Computed values

crystal  method  Schottky barrier height for electrons [eV]  separation work [J m-2]  depth of the Fermi level in the slab's own bands [eV]  log₁₀ ρc (p-type) [Ω cm²]
type-A epitaxial NiSi2 on 2.5 × 10²⁰ cm⁻³ doped Si with 1/3 boron occupancy in plane 0  Ours   (PBE)  0.469  2.38  0.00  -8.99